Calculated properties

| Formula | Method | Remark | hop frequency per pathway along the bottom of the step at 25 °C [s⁻¹] | hop frequency per pathway along the bottom of the step at 100 °C [s⁻¹] | hop frequency per pathway along the bottom of the step at 250 °C [s⁻¹] | hop frequency per pathway along the bottom of the step at 400 °C [s⁻¹] |
|---|---|---|---|---|---|---|
| a single Cu adatom at a close-packed step, with Mn in every second site of its edge, of Cu(100) | transition-state theory on RPBE with PBEsol's prefactor | the same calculation in r2SCAN+rVV10 missed its lab check on barriers; the added element's arrangement is assumed | 1.5e+07 | 1.9e+08 | 3.2e+09 | 1.5e+10 |
| isolated Ir adatom at an Ru-alloyed B-type step edge on Ir(111) (Ru in alternate edge sites) | transition-state theory on RPBE with PBEsol's prefactor | the same calculation in r2SCAN+rVV10 missed its lab check on barriers; the added element's arrangement is assumed | 0.011 | 7.3 | 12000 | 690000 |
| Rh/Rh(111), single adatom at an A-type step with alternating Rh and Al edge atoms | transition-state theory on PBEsol | the same calculation in r2SCAN+rVV10 missed its lab check on barriers; the added element's arrangement is assumed | 0.020 | 16 | 31000 | 2.1e+06 |